rVV10 predicts that BrH2Lu (R-3m) has a hole mass (harmonic mean over directions) of 0.259 m_e, a shear modulus (Hill average) of 24.27 GPa, a Young's modulus (Hill average) of 61.34 GPa, an elastic constant C11 of 134.0 GPa and an elastic constant C12 of 37.72 GPa.
SCAN predicts that Al3AsP2 (I-4m2) has a hole mass (harmonic mean over directions) of 0.328 m_e.
DFT-r2SCAN gives Sc2Se3 (P21/m) a hole mass (harmonic mean over directions) of 0.511 m_e.
DFT-PBEsol gives MgN2Ti (Pmmn) a hole mass (harmonic mean over directions) of 0.473 m_e.
DFT-PBEsol gives BiCl6Li2Rb (R-3) a hole mass (harmonic mean over directions) of 3.131 m_e, a shear modulus (Hill average) of 7.56 GPa, a Young's modulus (Hill average) of 19.41 GPa, an elastic constant C11 of 31.52 GPa, an elastic constant C12 of 10.49 GPa and an elastic constant C13 of 7.58 GPa.
DFT-PBEsol gives Ge2P2Te5 (P-3m1) (remark: doubtful: the gap is so narrow that the bands may be inverted) a hole mass (harmonic mean over directions) of 0.178 m_e.
DFT-r2SCAN predicts that Al4As2PSb (I-4) has a hole mass (harmonic mean over directions) of 0.284 m_e and a highest zone-centre vibration of the computed cell of 392.4 cm⁻¹.
DFT-r2SCAN gives BeMgTe4Zn2 (R3m) a hole mass (harmonic mean over directions) of 0.324 m_e.
DFT-r2SCAN gives In2O6SiZn (R3) a hole mass (harmonic mean over directions) of 2.154 m_e.
mTASK gives Pt2S2Se4Sn (C2) a hole mass (harmonic mean over directions) of 0.766 m_e.
SCAN gives I6Na2PbSr (R3) a hole mass (harmonic mean over directions) of 1.780 m_e.
WC predicts that KNa2SbS2Se2 (Fmm2) has a hole mass (harmonic mean over directions) of 1.181 m_e.
r²SCAN+D3(BJ) predicts that Ag2I6Te (R-3) has a hole mass (harmonic mean over directions) of 0.800 m_e.
rMS-RPBEl predicts that O4SiSr2 (I4/mmm) has a hole mass (harmonic mean over directions) of 1.216 m_e.
r²SCAN+D3(BJ) predicts that HfS3Se3Zr2 (P3m1) has a hole mass (harmonic mean over directions) of 0.327 m_e.
DFT-r2SCAN gives S6SeSn4Te (R3m) a hole mass (harmonic mean over directions) of 0.940 m_e.
DFT (LDA) predicts that Tl2AgIrCl6 (P-3m1) has a hole mass (harmonic mean over directions) of 2.132 m_e.
DFT-r2SCAN gives AuI2Tl (C2/m) a hole mass (harmonic mean over directions) of 0.631 m_e.
r²SCAN+SOC gives S6Se2Zr (C2/m) a hole mass (harmonic mean over directions) of 0.303 m_e.
r²SCAN+rVV10 predicts that Ba2Br2FH (P-4m2) has a hole mass (harmonic mean over directions) of 1.941 m_e.
DFT-r2SCAN predicts that CaSe3 (Aea2) has a hole mass (harmonic mean over directions) of 0.576 m_e.
N12 predicts that AlRhF6 (R-3) (remark: doubtful) has a hole mass (harmonic mean over directions) of 6.928 m_e.
DFT-PBEsol predicts that Mg2SSeTeZn (C2) (remark: doubtful) has a hole mass (harmonic mean over directions) of 0.421 m_e.
DFT-r2SCAN predicts that Cl3FPRb (P1) (remark: doubtful) has a hole mass (harmonic mean over directions) of 2.350 m_e.